Simulation summary

r2SCAN+rVV10 gives the ligand transfer F* + AlCl(CH3)2 → Cl* + AlF(CH3)2, which hands Cl to a top Hf atom (originally bonded to 6 F) on amorphous HfF4 (in-plane supercell area: 1.39 nm2) (remark: one site of one small amorphous model) a ΔZPE‡ (separated reactants → TS) of 0.04 eV and a ΔE_ZPE for the reaction, from isolated reactants to isolated products of 0.00 eV. r2SCAN+rVV10 gives an isolated Ti atom on suspended defect-free single-layer 2H-MoS2, strained 6% biaxially in tension (as adsorbed) (remark: this method missed its lab check) a distance from the sheet's mid-plane of 2.89 Å. ωB97M-V/SMD//B3LYP-D4 with no outer waters predicts that the monoanion [AsO2(HO2)(OH)]⁻ in water solution (tetrahedral, singlet, ligand bound by 1 O, protonated at O; ligand, in any protonation state: peroxide) has an IAO charge on As of 2.11 e, an IAO charge on the HO2 ligand of -0.51 e, an average IAO charge per oxo ligand of -1.08 e, a net charge of the coordinated OH group in the intrinsic atomic orbital basis of -0.44 e and a highest IAO charge on any H atom of 0.426 e. rev-vdW-DF2 on r2SCAN+rVV10 geometries gives the reaction Si-O + H2O → Si-OH + H-O of one molecule with one Si-O bond in normal-density SiO2 continuous random network generated by bond switching (at a typical Si–O–Si linkage of 157°, breaking bond 1.62 Å, target Si bonded to 4 O, leaving O to 2 Si) (remark: not checked against measurements; the glass is a bond-switching model) an E(pre-reaction complex) − E(empty glass) − E(free molecule) of -0.28 eV. transition-state theory on rev-vdW-DF2//r2SCAN+rVV10 gives bis(cyclopentadienyl)cobalt adsorbed on amorphous Al2O3 with 7.2×10¹⁴ OH/cm² (1.11 nm² periodic slab, gas held at 10 Pa) (remark: not checked against measurements; one patch of a glass that a learned potential made; the slab has a lower form) a log10 of the equilibrium fractional coverage by the intact molecule at 250 °C, ignoring reactions of -6.4. r2SCAN+rVV10 gives perovskite-phase SrTiO3 with 1 indium substituted for titanium and 1 hydrogen interstitial for every 4 formula units (lowest-energy configuration found, zero stress, space group P1) (remark: not checked against measurements) an average bond length dav of Sr of 2.708 Å, a shortest bond distance involving strontium of 2.510 Å, a Sr-site ECoN of 10.0, a max. Sr displacement from ideal site of 0.30 Å, an average bond length dav of Ti of 1.936 Å and a shortest bond distance involving titanium of 1.836 Å. r2SCAN-D4//ωB97X-D3(BJ) predicts that the product complex of the gas-phase ligand exchange Mo(CH2CHCH2)Cp(CO)2 + AlH3 → MoHCp(CO)2 + AlH2(CH2CHCH2) (singlet) (remark: not checked against measurements) has a ΔH(298 K) relative to separated reactants of -106.9 kJ/mol. r2SCAN on r2SCAN+rVV10 geometries gives a C atom (in C5H7O2; bonded to O and 2 C; one of 2 alike) of reacted acetylacetone (enol) (split into C5H7O2 (on In) and H (on O)) on bare bixbyite In2O3(111) (coverage 0.56 per nm²) (remark: other products may be lower; less sure, as electrons probably drifted into a level that the hole pulls down) a Bader charge on C in the core-hole state, including the charge of the hole of -0.36 e and a core-hole-induced increase in the adsorbate's Bader electron count (overestimates CT) of 0.27. ωB97M-V//PBE0-D3(BJ) predicts that the gas-phase reaction AlH(CH3)F → Al(CH3) + HF (remark: this method missed its lab check on main-group barriers) has an Eyring activation enthalpy at 298 K (single step) of 323.9 kJ/mol. PBEsol gives adsorbed atomic N on the (111) surface of Cu (Fm-3m) (unreconstructed, with the B step (close-packed, with a triangular microfacet), on the vicinal (332) surface with terraces 11.7 Å wide, one N per 7.6 Å of step, with N in the terrace's middle, in an fcc hollow, bonded to 3 Cu of the terrace) a z − z(unrelaxed terrace) of 1.01 Å and a nearest N–Cu separation of 1.82 Å. ωB97M-V//ωB97X-D3(BJ) gives the splitting of a free TaHF molecule into neutral TaF and H fragments (remark: not checked against measurements; a ground state's spin is unsure) a BDE(0 K) of 2.68 eV. r2SCAN+rVV10 predicts that w-GaN:Yb with Yb at 33.3% of cation sites (zero pressure, single Ga32Yb16N48 SQS realization, lowest switching path found with all atoms free to move independently, 48 f.u.) (remark: 4f levels left out) has a volume per cation site at the transition state of 26.21 Å³, a (c/a)_TS of 1.559 and a calculated E_gap (at the transition state) of 2.03 eV. scalar-relativistic MP2 predicts that an isolated pair of neutral P and La atoms (lowest electronic state found, relative to the separate atoms) (remark: not checked against measurements; less sure, as one determinant describes the pair poorly) has a pair interaction energy at an interatomic distance of 1.6 Å of 11.46 eV. r2SCAN + Boltzmann transport with a constant relaxation time gives L12 Sn3La (after r2SCAN structural relaxation) (remark: this method missed its lab check on Hall coefficients for a constant mean free path) a weak-field ordinary Hall coefficient at 295 K of -0.585 ×10⁻¹⁰ m³/C. PW6B95-D3(BJ)//ωB97X-D3(BJ) gives an intermediate of the gas-phase oxidative addition RhCp(CO) + CH4 → RhH(CH3)Cp(CO) (singlet, both breaking and forming bonds present) (remark: not checked against measurements) a ΔH(298 K) relative to separated reactants of -43.6 kJ/mol. RPBE on r2SCAN geometries gives Co at the Nb position in hexagonal NbB2 (P6/mmm) (remark: not checked against measurements) a solution energy of Co relative to bulk Co and bulk Nb of 1.75 eV. TASK on r2SCAN+rVV10 geometries predicts that the short-circuited W(111)/Pca2_1-Hf0.5Zr0.5O2(001)/W(111) heterostructure (MFM stack with abrupt interfaces, single-domain ordered-alloy FE of 8 cation layers, BCC tungsten strained to the FE lattice, P counted from nonpolar cubic fluorite) (remark: the same calculation in HSE06 missed its lab check; the electrode is strained by up to 6.7%) has an electron Schottky barrier height with polarization pointing away from the interface of 1.84 eV, an n-type Schottky barrier with polarisation pointing towards the interface of 2.55 eV, a hole barrier Φh at the interface with negative bound polarization charge of 3.52 eV and a hole barrier Φh at the interface with positive bound polarization charge of 2.81 eV. PBEsol ΔSCF on HSE06 geometries predicts that an O atom (bonded to 1 Si at 1.63 Å and 2 Hf at 2.19 to 2.21 Å; 0.1 Å into the amorphous HfO2 from the SiO2/HfO2 interface nearest the channel's upper face) in a stack of HfO2/SiO2 on Si(001) (model 2) (remark: atoms' shifts narrowly missed their lab check; one small model of the interface; a final state kept from drawing electrons into an empty level; includes this model's interface dipole) has an O 1s core-level shift relative to the mean binding energy inside the amorphous SiO2 on the channel's top face of -0.48 eV, an initial-state contribution to the O 1s core-level shift relative to the mean line position inside the amorphous SiO2 on the upper face of the channel of 0.13 eV and an O 1s CLS, final-state part (ref. mean line inside a-SiO2 on top channel face) of -0.61 eV. ωB97M-V/SMD//B3LYP-D4 gives the second intermediate in the aqueous cleavage of the Si-N bond of Si(NH2)2F-NHSiH3 (a cluster model of silicon nitride) by acid hydrolysis with H3O⁺ (no further explicit waters, etchant at 1 mol/L, associative path; at this point: adduct) a Si(central)–N(leaving) Wiberg index of 0.45, a central Si atomic charge (IAO) of 1.84 e, a partial charge on the leaving nitrogen from intrinsic atomic orbital analysis of -0.93 e and a Wiberg bond order of the new Si–O bond of 0.72. r2SCAN gives interstitial oxygen in amorphous indium gallium zinc oxide (In:Ga:Zn = 3:2:1) (-1 charge state, O coordinated by two Zn (1.97, 2.16 Å) and one In (2.46 Å)) (remark: a learned potential made the glass) a Bader partial charge on that oxygen of -0.89 e. r2SCAN+rVV10 with PBEsol's Born charges and ε∞ predicts that an anatase TiO2 supercell of 16 formula units with 1 O replaced by N and 1 H added interstitially (lowest arrangement found, stress-free, space group Pm, the ideal anatase cell's axes a ≤ b, single domain at 0 K and fixed strain) (remark: this method missed its lab check) has a Tr(ε_static)/3 of 47.3, a zero-frequency relative permittivity along a of 55.0, a static relative permittivity along the b axis of 59.0 and a static dielectric tensor component εcc of 27.8. optB88-vdW//rev-vdW-DF2 gives atomic silicon adsorbed as a layer on Ir(211) (periodic surface cell of 1.09 square nanometres) (remark: at best metastable in rev-vdW-DF2) a mean formation energy per adsorbate at 16.4 per nm², against SiH4(g) and H2(g) of -0.86 eV. r2SCAN gives an added O atom (bonded to 1 Ti at 1.80 Å and 2 Hf at 2.17 to 2.24 Å; 1.8 Å into the amorphous HfO2 from the electrode's outer plane) at interstitial O (1.8 Å into the amorphous HfO2 from the electrode's outer plane) in a stack of sandwich of non-crystalline HfO2 between TiN(001) slabs (oxygen content raised by 5.2 atoms per nm²) (remark: one small model of the interface; the stack has a lower, rebuilt form; includes a wider rearrangement of the stack; atoms move off their sites) a ground-state Bader charge of O of -1.21 e and a number of extra electrons on the core-ionised atom in bands within approximately 1 eV of the Fermi level of 0.00. LC-ωPBE-D3(BJ)/SMD//B3LYP-D4 with no outer waters gives the aqueous conversion of [In(C6H5O2)(H2O)5]²⁺ (octahedral, singlet, ligand bound by 1 phenolic O, protonated at phenolic O) to [In(C6H5O2)(H2O)6]²⁺ (pentagonal bipyramidal, singlet, ligand bound by 1 phenolic O, protonated at phenolic O) (balanced by liquid water; ligand, in any protonation state: catecholate) (remark: not checked against measurements) a ΔG° at 25 °C of 28.1 kJ/mol. optB88-vdW//rev-vdW-DF2 gives the reaction SiHI3* → SiHI2* + I* on Si-terminated MnP-type RhSi(011) (axes b < a < c) (remark: the same calculation in rev-vdW-DF2 missed its lab check; no saddle was found on the path; the top lies below the separated reactants or products) an activation energy along the proposed path, from the adsorbed reactant of -0.03 eV and an E_max of the proposed path vs. gas-phase reactant of -1.00 eV. ωB97M-V/SMD//B3LYP-D4 gives the first transition state in the aqueous cleavage of the Ge-Ge bond of Ge(GeH3)(OH)2-GeH3 (a cluster model of germanium) by NH3 (3 further explicit waters, etchant at 1 mol/L, direct path with no adduct; at this point: Ge-N forms and Ge-Ge breaks) a Wiberg bond order between the central Ge and the leaving Ge of 0.11, a central Ge atomic charge (IAO) of 1.26 e, a partial charge on the leaving germanium from intrinsic atomic orbital analysis of -0.40 e and a WBI of the forming Ge–N bond of 0.58. r2SCAN+rVV10 predicts that a slab model of the tetragonal HfO2 (001) surface (P42/nmc, free-standing, 6 cation layers) (indices based on a 3.6 × 3.6 × 5.2 Å unit cell, 1×2 in-plane supercell, no adsorbates) (remark: not checked against measurements; it may have no barrier to the lower form; only metastable) has an average bond length in cation layer 1 from the surface (averaged over both surfaces) of 2.042 Å, an average bond length in cation layer 2 from the surface (averaged over both surfaces) of 2.104 Å and an average bond length in cation layer 3 from the surface (averaged over both surfaces) of 2.124 Å. r2SCAN predicts that interstitial hydrogen in amorphous indium gallium zinc oxide (In:Ga:Zn = 1:1:2) (defect charge 0, Zn–H bond of 1.78 Å, H to nearest O 2.14 Å) (remark: a learned potential made the glass) has a Bader charge of H of -0.06 e. ωB97M-V//ωB97X-D3(BJ) predicts that the SiH3 + Cl⁺ dissociation channel of isolated SiH3Cl⁺ (remark: not checked against measurements) has a 0 K dissociation energy of 6.49 eV. rev-vdW-DF2 gives one Mo atom filling a single Cu vacancy 3.5 Å beneath the Al-terminated (001) facet of CuAl2 (θ) (remark: this method missed its lab check on pure metals) a substitutional energy of Mo at the Cu site (μ_Mo and μ_Cu from the pure solids) of 1.43 eV. r2SCAN predicts that an O atom (bonded to 3 In and 1 Ga; 3.96 Å from the defect) at interstitial H (charge +1; as a hydroxyl; nearest metals Ga at 2.6 Å, In at 2.6 Å, In at 2.6 Å, In at 3.0 Å and Zn at 3.2 Å) in amorphous In-Ga-Zn oxide (In:Ga:Zn = 3:1:1) (remark: not checked against measurements; a learned potential made the glass; without the cell's charged background, about 0.2 eV higher per unit of positive charge; with the core hole its sign may differ) has an O 1s binding energy shift in the initial-state approximation, relative to the O mean in the pristine film of 0.90 eV and an O 1s BE shift (initial state only, same atom, defective minus pristine) of 0.14 eV. r2SCAN-D4//ωB97X-D3(BJ) predicts that the initial complex formed between SiH2Cl2 and SiH2 in the gas phase en route to the insertion product SiH2ClSiH2Cl (calculated as a singlet) (remark: not checked against measurements) has a ΔH(298 K) relative to separated reactants of -106.8 kJ/mol.